Computed values

According to PET-MAD-S 1.6+D3(BJ) (machine-learned potential), Cs2TeN2 in R-3m has a min. optical phonon freq. at Γ (imag. as negative) of 59.33 cm^-1.
According to r2SCAN+D3(BJ)-ATM, monoclinic scandium tantalate in C2/m has a min. optical phonon freq. at Γ (imag. as negative) of 71.53 cm^-1, an average high-frequency dielectric constant of 4.055 and a polarization-averaged long-wavelength refractive index of 2.014.